DFT results

formula; case; functional; remark; result
SiH3Cl* → SiH3* + Cl* on Ni/Si-terminated NiSi(111) with 1.9 Me-amd per nm²; 1.54 nm² cell, Me-amd: N,N'-dimethylacetamidinate; harmonic transition-state theory on optB88-vdW//rev-vdW-DF2; "the same calculation in rev-vdW-DF2 missed its lab check on clean surfaces' barriers; the layer rearranges into a higher form than its reference, and a lower one may exist; the saddle has no imaginary mode on a rigid slab; the search may have missed a lower arrangement of the layer; a lower path, on which other bonds change too, may exist; the barrier may be too low, as DFT didn't follow the whole path; getting through the layer probably has a higher barrier"; log10 of the backward rate constant in s⁻¹ (300 °C, per site at unit coverages) -0.2
bare Ta(110); ordered monolayer of the phosphonic acid C6H7O3P (R-PO(OH)2 → RPO3* + H2, R = phenyl), 5.21 molecules per nm², 2 per cell; rev-vdW-DF2; "this kind of calculation missed its lab check; such tilts were far too large"; mean tilt of the tails from the surface normal 10 degrees